The (110) surface of Rh4Co in I4/m (8.3 Å film) was studied in PBEsol, where its magnetic moment per atom equals 0.47 μ_B/atom.

Within HSE06, In substituting for Sc (8-fold site) in Sc5Si3 in P63/mcm (1 in 30) is found to have a DOS within ~0.4 eV of E_F of 0.429 states/eV per atom.

Within PET-OMat-S+D3(BJ) (machine-learned potential), Ba4Bi2S in C2/m, No. 12 is found to have an E_f of -1.20 eV atom⁻¹.

Within PBEsol, Co3Rh2PtNi2 in Cm, No. 8 is found to have an atomic volume of 12.0 A^3/atom.

Within PET-OMat-S (machine-learned potential), MgScCu2Ga2(11-20) surface in P-3m1, No. 164 (10.6 Å slab) is found to have a surface energy γ of 1.28 J/m2.

Co2Ni2InSb(11-20) surface in P-6m2, No. 187 (4.2 Å slab) was studied in r2SCAN (remark: not the ground state), where its DOS within ~0.2 eV of E_F equals 0.616 states/eV per atom, its spin polarization near E_F equals -28.74 % and its max. atomic spin moment m_s equals 1.977 Bohr magnetons.

Within r2SCAN, Ti_Ni⁰ (site 1 of 3) in TiNi7 in P-6m2, No. 187 (24-atom simulation cell) is found to have an average outward displacement of the defect's nearest neighbors of 0.026 Å and a maximum displacement of a host atom from its unrelaxed position of 0.033 Å.

Within r2SCAN, MgPt2Al(100) surface in I4/mmm, No. 139 (10.2 Å slab) is found to have a work function Φ of 4.48 eV.

Within PBEsol+D3(BJ), Se substituting for Zn in Cu2ZnSnS4 in I-4 (1 in 4) (remark: doubtful: it includes the strain energy of another functional's geometry) is found to have an energy of substitution of 3.14 eV.

HgZn3Te4 in Pmm2 was studied in PBEsol, where its directionally averaged hole effective mass (harmonic mean) equals 0.136 m0, its G_VRH equals 21.25 GPa, its Young's modulus E in the Hill approximation equals 55.62 GPa, its ν_VRH equals 0.309, its polycrystalline longitudinal sound velocity equals 3.458 km/s and its transverse acoustic velocity v_T in polycrystalline form equals 1.819 km/s.

MgPtAgGa in F-43m, No. 216 was studied in PBEsol, where its DOS within ~0.2 eV of E_F equals 0.303 states/eV per atom, its Fermi-surface average of v_F equals 10.79 10⁵ m/s, its G_VRH equals 31.00 GPa, its Young's modulus E in the Hill approximation equals 86.01 GPa, its single-crystal elastic constant C11 equals 140.5 GPa and its single-crystal elastic constant C12 equals 120.3 GPa.

A (0001) surface slab of CrAl3 (approx. thickness 9 Å, Ga instead of the outermost Al) was studied in MS0, where its magnetic moment per atom equals 0.76 μ_B/atom.

Within PET-OMAD-S (machine-learned potential), a neutral Au vacancy in BaMgAu2Ga in I-4m2 (25-atom cell, from the pure elements) is found to have an E_form of 1.43 eV.

Within r2SCAN, WRu3CoSi5(110) surface in P4mm, No. 99 (4.1 Å slab) is found to have a calculated bandgap energy of 0.00 eV.

Within r2SCAN, the (10-10) surface of Sc2HfB6 in P6/mmm (4.7 Å film) is found to have a work function Φ of 4.08 eV.

Within optB86b-vdW, NbAsO5(100) surface in P4/n, No. 85 (16.5 Å slab) is found to have an electron affinity (EA) of 5.35 eV.